DFT results

| Crystal | Space group | Theory | Computed energy gap [eV] |
|---|---|---|---|
| SrPdRuGe2 | No. 119 | DFT-HSE06 | 0.00 |